Calculated properties

Within HSE06-D3(BJ)//r2SCAN+rVV10, the etch step *GaF + HF(g) → *GaF-F + H (on 1 P) (HF splitting its H-F bond; once the site has reacted with 1 HF) on clean GaP(110) surface (1.25 nm² supercell) (remark: not checked against measurements; other bonds change too; the product isn't quite the equation's) is found to have a reverse activation energy of 1.43 eV.

The etch step (*N)3Si(NH2) + HCl(g) → (*N)3SiCl + NH3(g) (HCl replacing NH2) on β-Si₃N₄(10-10) with NH₂ and NH coverages of 4.5 and 4.5 nm⁻² (cell area 1.32 nm²) was studied in rev-vdW-DF2//r2SCAN+rVV10 (remark: r2SCAN+rVV10 missed its lab check on barriers; a higher saddle may lie on the way; a lower path may exist; the saddle covers only a later part of the step; the saddle covers only part of the step), where its backward barrier from the surface-bound products equals 0.51 eV.

Within RPBE, a regular Hf-O bond near the interface of amorphous HfO2 on monolayer MoS2 (2.1 Å into the amorphous HfO2 from interface 1, total charge 0, reaction: Hf-O + HF → Hf-F + H-O) (remark: one path at one site in one model; a doubtful saddle; no saddle lies above both ends; not checked against measurements) is found to have a reverse activation energy of 1.34 eV.

The reaction RuO4 → RuO3* + O* (dissociative adsorption) on TiN(100) clean surface (1.16 nm² supercell) was studied in rev-vdW-DF2//r2SCAN+rVV10 (remark: r2SCAN+rVV10 missed its lab check on barriers; a higher saddle may lie on the way; other bonds change too; the saddle covers only a later part of the step; the saddle covers only part of the step), where its reverse activation energy equals 0.77 eV.

The etch step *Ga + *NH2 + HF(g) + NH3(g) → *Ga-F + NH3(g) + NH3(g) (HF turning NH2 into NH3, with NH3 as the proton's relay) on GaN(10-10) with each topmost Ga capped by one NH₂ and each topmost N by one H (cell area 0.99 nm²) was studied in RPBE//r2SCAN+rVV10 (remark: not checked against measurements; a barrierless path may exist; a higher saddle may lie on the way; the saddle covers only a later part of the step; the saddle covers only part of the step), where its reverse barrier from an intermediate equals 0.09 eV.

a threefold-coordinated C adatom atop a second-layer C, bonded to three Si and carrying a dangling bond, near the SiO₂/4H-SiC interface on the polar faces (0.5 Å into the amorphous SiO2 from interface 1, the Si face, (0001), of 4H-SiC against SiO2, total charge 0, reaction: among the atoms of C• + H2O, a step that breaks Si-C and O-H and forms C-H) was studied in RPBE (remark: one path at one site in one model; a more direct path may be much lower; not checked against measurements), where its reverse activation energy equals 2.98 eV.

a Si dangling bond (backed by three O) near the interface of SiO2 on Si(001) (3.1 Å into the amorphous SiO2 from interface 1, total charge 0, reaction: Si• + HF → Si-F + H) was studied in r2SCAN+rVV10 (remark: one path at one site in one model; the products have a lower arrangement; not checked against measurements), where its reverse activation energy equals 1.62 eV and its energy of reaction (final minus initial state) equals -0.76 eV.

an Ga3≡N• dangling bond near the SiO₂/polar GaN interfaces (0.9 Å into the GaN from interface 2, the N face, (000-1), of GaN against SiO2, total charge 0, reaction: N-H → bare N + H on a nearby anion) was studied in HISS (remark: one path at one site in one model; the products have a lower arrangement; not checked against measurements), where its reverse activation energy equals 0.19 eV and its energy of reaction (final minus initial state) equals 1.04 eV.

The reaction Si3H8(g) → Si2H5* + SiH3* (dissociative adsorption; Si2H5 goes to the Ge atom and SiH3 to the Sn atom) at the two atoms of one dimer (bare Ge and bare Sn) on otherwise H-covered Ge(001) with a (2×1) reconstruction (2.56 nm² supercell) was studied in rev-vdW-DF2//r2SCAN+rVV10 (remark: r2SCAN+rVV10 missed its lab check on barriers; one fragment hasn't reached its own site; other bonds change too), where its reverse activation energy equals 0.22 eV.

Within DFT-r2SCAN, an O vacancy near the interface of orthorhombic HfO2(100) on amorphous SiO2 (5.0 Å into the amorphous SiO2 from interface 1, total charge 0, reaction: Si-Si + H2O → Si-OH + H-Si) (remark: one path at one site in one model; may include a change elsewhere in the stack; the products have a lower arrangement; not checked against measurements) is found to have a reverse activation energy of 2.54 eV.

The etch step *Ti + *OH + HF(g) + NH3(g) → *Ti-F + H2O(g) + NH3(g) (HF turning OH into H2O, with NH3 as the proton's relay, with its F going to Ti) on hydroxylated tetragonal SrTiO₃(001) with SrO termination, carrying 3.3 OH in Sr–Sr bridge sites and 3.3 lattice OH per square nanometre (1.21 nm² supercell) was studied in RPBE//r2SCAN+rVV10 (remark: not checked against measurements; a higher saddle may lie on the way; the saddle covers only a later part of the step; the saddle covers only part of the step; the surface is metastable, as it has a lower form), where its backward barrier from the adsorbed product state equals 0.11 eV.

The reaction SiMe3(NMe2) → SiMe3* + NMe2* (dissociative adsorption) on MgO(100) clean surface (1.41 nm² supercell) was studied in RPBE//r2SCAN+rVV10 (remark: r2SCAN+rVV10 missed its lab check on barriers; the saddle covers only part of the step), where its reverse activation energy, taken as the largest rise from a minimum to a saddle point equals 0.16 eV.

Within HSE06-D3(BJ)//r2SCAN+rVV10, the reaction Si-H* + Mn(EtCp)2 → Si-Mn(EtCp)* + EtCpH (ligand exchange on a hydrogen-ended surface) on H-saturated Si(100)-(2×1) dimer surface, one H per dimer atom (1.18 nm² supercell) (remark: not checked against measurements; a higher saddle may lie on the way; a spin crossing wasn't calculated; its electronic state is in doubt; the path was followed in a higher electronic state; the saddle covers only a later part of the step; the saddle covers only part of the step) is found to have a backward barrier from the adsorbed products of 1.44 eV.

The etch step (*O)3SnF + HF(g) → (*O)2SnF2···*OH (HF adding across the Sn-O back bond; Sn in place of the reacting Si atom) on α-cristobalite SiO2(101) with 4.9 single silanols per nm² (1.63 nm² cell) was studied in RPBE//r2SCAN+rVV10 (remark: r2SCAN+rVV10 missed its lab check on barriers; the product has a lower form), where its reverse activation energy equals 0.44 eV.

The reaction OH* + phenol → OPh* + H2O (surface group's replacement) on hydroxylated hexagonal La2O3(0001), with 10.0 OH per nm² (1.20 nm² cell) was studied in ωB97M-V//r2SCAN+rVV10 (remark: not checked against measurements; a barrierless path may exist; a higher saddle may lie on the way; the product isn't quite the equation's; the saddle covers only a later part of the step; the saddle covers only part of the step), where its backward barrier from the adsorbed products equals 0.20 eV.

a threefold-coordinated Si atom with one dangling bond and three Si neighbours, near the interface between HfO₂ and Si(001) (0.7 Å into the Si from interface 2, the lower (001) face of Si against HfO2, total charge -1, reaction: Si-H + H in a bond of the channel → bare Si + H2) was studied in HISS (remark: one path at one site in one model; the atom ends bonded to another, not bare; only one step of a longer route, starting from an intermediate; the products have a lower arrangement; the same calculation in HSE06 missed its lab check), where its reverse activation energy equals 0.87 eV and its energy of reaction (final minus initial state) equals 0.25 eV.

Within DFT-HSE06, a Ge dangling bond (backed by three O) near the interface of GeO2 on Ge(001) (3.7 Å into the amorphous GeO2 from interface 2, total charge 0, reaction: Ge• + H2O → Ge-OH + H) (remark: one path at one site in one model; the released atom ends up bonded, not free; not checked against measurements) is found to have a reverse activation energy of 1.61 eV.

Within HISS, a threefold-coordinated Ge atom with one dangling bond and three Ge neighbours, near the interface between Al₂O₃ and Ge(001) (0.6 Å into the Ge from interface 2, the lower (001) face of Ge against Al2O3, total charge -1, reaction: Ge-H + H in a bond of the channel → bare Ge + H2) (remark: one path at one site in one model; the bonds that change differ from those named; the products have a lower arrangement; not checked against measurements) is found to have a reverse activation energy of 1.26 eV and an energy of reaction (final minus initial state) of -0.42 eV.

The etch step (*Ge)GeF3 + HCl(g) → *GeH + GeClF3(g) (HCl breaking the last Ge-Ge back bond; once the site has reacted with 2 HF) on Ge(111):H (1 H per top Ge) (cell area 1.25 nm²) was studied in RPBE//r2SCAN+rVV10 (remark: r2SCAN+rVV10 missed its lab check on barriers; may include the relief of strain in an etched pit), where its backward barrier from the surface-bound products equals 1.59 eV.

Within ωB97M-V//r2SCAN+rVV10, the etch step *Al + *OH + HF(g) + NH3(g) → *Al-F + H2O(g) + NH3(g) (HF turning OH into H2O, with NH3 as the proton's relay) on hydroxylated Al₂O₃(0001) facet (alpha phase, bridge-site OH at 15.3 per nm²) (1.37 nm² supercell) (remark: not checked against measurements; a lower path may exist; a surface atom is also pulled from its site) is found to have a backward barrier from the adsorbed product state of 0.37 eV.

The reaction WF6 → WF5* + F* (dissociative adsorption) on AlN(10-10) clean surface (0.93 nm² supercell) was studied in HSE06-D3(BJ)//r2SCAN+rVV10 (remark: r2SCAN+rVV10 missed its lab check on barriers; a lower path may exist; other bonds change too), where its reverse activation energy equals 3.06 eV.

The etch step HBr(g) → Br (on 1 Ti) + H (on 1 O), with the surface's Ti-F formed (HBr splitting its H-Br bond, starting over Ti and O) on fluorinated anatase TiO2(001), with 4.7 terminal F per nm² (1.28 nm² cell) was studied in HSE06-D3(BJ)//r2SCAN+rVV10 (remark: not checked against measurements; a higher saddle may lie on the way; the saddle covers only a later part of the step; the saddle covers only part of the step), where its reverse activation energy equals 0.76 eV.

The reaction InMe3 → InMe2* + Me* (dissociative adsorption) on bare monoclinic WO₃(001) (1.08 nm² supercell) was studied in r2SCAN+rVV10 (remark: this method missed its lab check on barriers; a higher saddle may lie on the way; a lower path may exist; the saddle covers only a later part of the step; the saddle covers only part of the step), where its reverse activation energy equals 0.01 eV.

Within DFT-HSE06, DB_Si (back-bonded to 1 Ge + 1 O + 1 Si) in the near-interface region of SiO₂/Si₀.₅Ge₀.₅(001) with Si₀.₅Ge₀.₅ strained in plane to Si (0.7 Å into the Si0.5Ge0.5 from interface 2, total charge 0, reaction: Si• + HF → Si-F + H) (remark: one path at one site in one model; the released atom ends up bonded, not free; an end point may not be fully relaxed; more than one step, with one saddle converged; the path dips below its end; not checked against measurements) is found to have a reverse activation energy of 1.13 eV.